r2SCAN+rVV10 gives the reaction Si-H* + Cu(dmap)2 → Si-Cu(dmap)* + Hdmap (ligand exchange on a hydrogen-ended surface; dmap = 1-dimethylamino-2-propoxo) on H-passivated Si(100)-(2×1), each dimer atom bonded to one H (surface cell area 1.18 nm²) a new Cu-Si bond length in the product of 2.21 Å.